First-principles data

Al2SSe2 (I41md) by MACE-MPA-0 (machine-learned potential) -> C44 13.91 GPa, highest Gamma-point phonon wavenumber of the calculated cell 458.1 cm⁻¹, polycrystalline Poisson's ratio ν (Hill average) 0.352, longitudinal wave speed c_L in a polycrystal 3.594 km/s, aggregate shear-wave velocity V_S 1.719 km/s, Debye characteristic temperature from elastic data 189.9 K
Sn2Pb3GeTe6 (P1, No. 1) by DFT (PBEsol) -> ρ 7.465 g/cc, average nearest-neighbour interatomic distance 3.039 Å, a-axis lattice constant 7.716 Å, lattice constant b 7.737 Å, lattice parameter c 7.740 Å, mean separation ⟨d⟩ between germanium and its 6 closest neighbors 3.031 Å
Mg3TaNb2N6 (C2/m, No. 12) by r2SCAN meta-GGA -> electronic density of states near the Fermi level (within about 0.4 eV) 0.324 states/eV per atom, MgTaN2–MgNbN2 mixing energy (R-3m endmembers as reference) -5.169 meV per atom
InAl2PAs2 (Imm2), at 1 GPa by DFT-LDA -> V/N 22.7 Å³/atom
KInSe2 (I-4m2) by PET-OMat-S+D3(BJ) (machine-learned potential) -> ΔH_f -0.89 eV per atom
Y2InO (R-3m, No. 166) by SevenNet-l3i5 (machine-learned potential) -> incompressibility 100 GPa
MgLa3O (Pm-3m, No. 221) by r2SCAN meta-GGA (remark: without LO-TO splitting) -> maximum zone-center phonon frequency (no LO-TO splitting) 319 cm⁻¹
Mg4NbVAs6 (Cm, No. 8) by DFT (PBEsol) (remark: doubtful: it relaxed to a cell whose proportions differ from the given one's by over 8%; without LO-TO splitting) -> maximum zone-center phonon frequency (no LO-TO splitting) 313 cm⁻¹
LaPtIn3 (I4mm), -1% biaxial strain in the (001) plane by HISS -> electronic density of states near the Fermi level (within about 0.2 eV) 0.391 states/eV per atom, strain energy per atom 0.686 meV per atom, ⟨σ_∥⟩ (tension positive) -0.325 GPa
Y3Ru2Ni (P4/mmm), +2% biaxial strain in the (110) plane, other dimensions held by LAK -> electronic density of states near the Fermi level (within about 0.2 eV) 0.451 states/eV per atom
NaSrScF6 (P312) by MS-PBEl -> ΔH_f -3.63 eV per atom
BaTa2O6 (barium metatantalate) (C2/m, No. 12) by r2SCAN meta-GGA -> V/N 15.7 Å³/atom
Sr4Sb2O (I4mm) by HSE06 hybrid DFT -> conduction-band effective mass 0.23 m_0
TiPdPtTe3Se3 (R3) by r2SCAN meta-GGA (remark: doubtful: it includes the strain energy of another functional's geometry) -> Ti2PdTe3Se3–PdPt2Te3Se3 mixing energy (R3 endmembers as reference) 39.23 meV per atom
MoPt2 (I4/mmm, No. 139), in the unit cell of TaPt2 by DFT-LDA -> electronic density of states near the Fermi level (within about 0.2 eV) 0.785 states/eV per atom, mean Fermi velocity ⟨v_F⟩ 2.220 10⁵ m/s
CdHgS2 (P3m1, No. 156) by rev-vdW-DF2 -> V/N 26.4 Å³/atom
InGa7As8 (R3m, No. 160), in the unit cell of InGa7P8 by r2SCAN meta-GGA -> average nearest-neighbour interatomic distance 2.371 Å, mean distance d_avg of the 4 nearest atoms from the As site 2.387 Å
NbAuAl2 (P4/mmm, No. 123), (100) in-plane biaxial strain of -1% by r2SCAN meta-GGA -> lattice parameter c 3.720 Å, ρ 8.966 g/cc, average nearest-neighbour interatomic distance 2.767 Å, shortest bond length from Al to its first coordination sphere 2.767 Å, maximum first-shell bond length around aluminum 2.926 Å, ε_zz (z normal to the (100) plane) 0.925 %
HfSeTe (P3m1, No. 156), under 3 GPa by HSE06 hybrid DFT -> electronic density of states near the Fermi level (within about 0.2 eV) 0.077 states/eV per atom
BaGaAl (P4/nmm, No. 129) by r2SCAN meta-GGA -> V/N 27.9 Å³/atom
ZnH4O2BrCl (Cm, No. 8) by AFQMC -> cohesive energy (E_coh) 3.236 eV per atom
AlGa3N4 (Pmm2) by SevenNet-0 (machine-learned potential) -> lowest optical-branch frequency at the BZ center (negative for an imaginary mode) 141.1 cm⁻¹
Ni2PdGe (P4/mmm) by DFT (PBEsol) -> lowest optical-branch frequency at the BZ center (negative for an imaginary mode) 103.2 cm⁻¹
Sr3CaRu4P4 (I4mm) by PET-OMat-S (machine-learned potential) -> incompressibility 36 GPa